First-principles data

Task: estimate the r2SCAN+rVV10 with HSE06 band edges result for the cubic RhSi (111)/zircon-type HfSiO4 (100) interface (remark: this method failed a lab check: a barrier's change between two metals on one substrate).
Answer: n-type barrier height 2.71 eV and p-type barrier height 4.58 eV

Task: estimate the r2SCAN+rVV10 result for fcc Ag (100)/rock-salt KF (100).
Answer: shortest distance across the interface 2.74 Å and dipole-induced potential shift at the interface 1.54 eV

Q: What does r2SCAN+rVV10 with HSE06 band edges give for cubic GaP (110) deposited on rhombohedral CaPdF6 (01-12)?
A: The valence band offset (GaP relative to CaPdF6) is 3.65 eV and the conduction band offset (GaP relative to CaPdF6) is 1.43 eV.

Task: estimate the r2SCAN with HSE06 band edges result for a BaCu electrode on a-ZrO2 (remark: a learned potential made the glass; doubtful).
Answer: p-type barrier height 4.34 eV

Q: What does r2SCAN+rVV10 give for tetragonal CoSn2 (110)/rhombohedral LaAlO3 (10-11) (remark: this method failed a lab check: work of separation)?
A: The separation work is 0.814 J/m².

Task: estimate the HSE06+SOC result for GaAs/In0.0625Al0.3125Ga0.625P (substrate: GaAs(110)).
Answer: conduction band offset (In0.0625Al0.3125Ga0.625P relative to GaAs) 0.148 eV, valence band offset (GaAs relative to In0.0625Al0.3125Ga0.625P) 0.527 eV, theoretical E_g(GaAs) 1.30 eV and theoretical E_g(In0.0625Al0.3125Ga0.625P) 1.98 eV

Task: estimate the r2SCAN+rVV10 result for tetragonal W5Si3 (100)/α-CdP2 (010).
Answer: shortest distance across the interface 2.44 Å and dipole-induced potential shift at the interface 0.819 eV

Task: estimate the r2SCAN+rVV10 with HSE06 band edges result for cubic ZnSe (110) deposited on trigonal BaZnO2 (01-12).
Answer: valence band offset (ZnSe relative to BaZnO2) 0.862 eV and conduction band offset (ZnSe relative to BaZnO2) -0.777 eV